One Ar atom in glassy HfAl₂O₅ was studied in PBE0-D3(BJ) on r2SCAN+rVV10 geometries (remark: not checked against measurements; a learned potential made the glass; in some cells counted from a lower form of the glass), where its solution energy at the lowest site (from the free gas, negative if bound, median over 5 cells) equals 1.51 eV.
Within r2SCAN+rVV10, one triplet O2 molecule in glassy Ta₃N₅ (remark: not checked against measurements; a learned potential made the glass; the search can miss sites where the gas takes an electron or reacts; for the intact gas, which may also react with the glass; in some cells the gas is partly an ion, which semilocal DFT favours, or some of the gas's spin passes to the glass) is found to have a solution energy at the lowest site (from the free gas, negative if bound, median over 5 cells) of 0.56 eV and a solution energy at the lowest site with zero-point energy (from the free gas, negative if bound, median over 5 cells) of 0.61 eV.